vanadium(III) oxyfluoride (P-6m2, hexagonal) was studied in DFT (PBE), where its density equals 3.90 g cm⁻³, its formation energy with respect to competing phases equals 104 meV atom⁻¹, its crystal binding energy relative to isolated atoms equals 5.66 eV atom⁻¹ and its density of states at the Fermi level equals 0.43 per eV per atom. In the lab, VOF (rutile, P42/mnm) shows a density of 4.41 g/cm³ (X-ray density, X-ray cell).
Within DFT (PBE), trigonal lithium hexafluorozirconate is found to have a density of 3.49 g cm⁻³, a formation energy with respect to competing phases of -18 meV atom⁻¹ and a crystal binding energy relative to isolated atoms of 5.24 eV atom⁻¹.